First-principles data

Formula	System	Method	Remark	Minimum segregation energy over all sites, relative to a substitutional site in bulk Cu (negative if bound) [eV]
Mg-doped Σ11 (113)[1-10] symmetric tilt grain boundary in fcc Cu	solute coverage of one atom per 0.85 nm²	RPBE	the same calculation in r2SCAN missed its lab check	-0.21